## Fe$_3$NbV$_2$(PO$_4$)$_6$ (R3)
r²SCAN+U results
volume: 12.3 Å³/atom

## Ba$_3$U$_4$N$_9$ (R$\bar{3}$m)
r²SCAN results
volume: 17.2 Å³/atom